DFT results

Crystal; Space group; Case; Method; Remark; Result
tetragonal MgAuZn₂(100); I4/mmm; film thickness 10.1 Å; PBEsol; -; E_vac − EF 4.24 eV
La3Pt2In3; P-62m; (10-10) surface, 20.2 Å film; r²SCAN+SOC; doubtful; electronic density of states near the Fermi level (within about 0.2 eV) 0.640 states/eV per atom
Ti3TaRu2; P4/mmm; (110) surface, 4.3 Å film; r2SCAN; -; electronic density of states near the Fermi level (within about 0.2 eV) 0.970 states/eV per atom
triclinic Mg₂Nb₂O₇; P1̄; neutral native Nb interstitial, 44-site supercell; PBEsol; -; "total spin magnetic moment of the cell 1 μ_B; largest local magnetic moment (spin contribution) 0.248 μ_B"